Simulation summary

At the DFT-LDA level, Ag<sub>3</sub>Rh (No. 187) (remark: doubtful) shows a spin polarization around the Fermi energy of -22.17 % and a highest spin moment of any atom of 0.329 Bohr magnetons.